{"compound": "Ta₄Nb₄HfTiC₁₀", "space_group": "#10", "method": "AM05", "remark": "doubtful: it includes the strain energy of another functional's geometry", "Ta₂Nb₂TiC₅–Ta₂Nb₂HfC₅ mixing energy (R3̄m endmembers as reference) [meV atom⁻¹]": 3.485}